Simulation summary

Q: What does WC give for IrLaKO4 (#107) (+1.5% biaxial strain in the (110) plane)?
A: The mean density of states in a window of roughly ±0.2 eV centred on EF is 0.531 states/eV per atom.

Task: estimate the GGA-PBEsol result for Sn3Pb3Si2 (Pmm2).
Answer: mean density of states in a window of roughly ±0.2 eV centred on EF 0.189 states/eV per atom